First-principles data

HSE06 run on KAl8SnBi2Sb7 (R3m, #160) finished: calculated lowest direct bandgap = 0.60 eV
r2SCAN run on Ba2AuO4 (I4/mmm, #139) finished: ρ = 7.76 g/cc, energy above the lowest-energy combination of other phases = 61 meV/atom, cohesive energy per atom = 4.49 eV atom⁻¹, electronic density of states at the Fermi level N(E_F) = 0.08 per eV per atom